[PBEsol] Nb4MoGe3 [C2/c], neutral Ge-on-Mo antisite, 32-atom cell, from the pure elements: formation enthalpy = 1.1 eV
[PET-OMAD-S (machine-learned potential)] Sn3Ge5Se3Te5 [Pm], neutral tin self-interstitial (Sn_i), 32-atom cell, from the pure elements: formation enthalpy = 0.8 eV
[GAM] Sc2Ni3Sn2 [R3m], neutral scandium vacancy (V_Sc) (13-fold site), 28-atom cell, from the pure elements (remark: doubtful: it includes the strain energy of another functional's geometry): formation enthalpy = 3.2 eV
[r²SCAN-L] La2RhSi3 [P6/mmm], neutral Rh vacancy, 24-atom cell, from the pure elements (remark: doubtful: it includes the strain energy of another functional's geometry): formation enthalpy = 2.1 eV
[LDA] AgSn2TeSe3 [R-3m], neutral N interstitial, 28-atom cell, from the pure elements (remark: doubtful: it includes the strain energy of another functional's geometry): formation enthalpy = 1.0 eV
[BEEF-vdW] Sn2BiSb3Te8 [Cm], neutral antisite tin on the tellurium sublattice (Sn_Te) (site 7 of 8), 42-atom cell, from the pure elements (remark: doubtful: it includes the strain energy of another functional's geometry): formation enthalpy = 1.3 eV
[r²SCAN+D3(BJ)] ZrNb3V8 [P3m1], neutral niobium vacancy (Vac_Nb) (next to 4 Nb and 12 V), 36-atom cell, from the pure elements: formation enthalpy = 6.0 eV
[PBEsol] FeCo2PtNi4 [Pmmm], neutral cobalt vacancy (V_Co), 32-atom cell, from the pure elements: formation enthalpy = 1.5 eV
[r2SCAN] Mg3Sc4Al [P4/mmm], neutral Al-on-Mg antisite (14-fold site), 32-atom cell, from the pure elements: formation enthalpy = -1.0 eV
[GAM] Zr2PdZn2 [P4/mbm], neutral H interstitial, 30-atom cell, from the pure elements (remark: doubtful: it includes the strain energy of another functional's geometry): formation enthalpy = -0.2 eV
[r2SCAN] K4Ag2SbBi [Amm2], neutral bismuth vacancy (V_Bi), 32-atom cell, from the pure elements (remark: doubtful): formation enthalpy = 2.9 eV
[r2SCAN] Sr2RuRhO6 [R-3], neutral oxygen vacancy (V_O), 30-atom cell, from the pure elements: formation enthalpy = 3.3 eV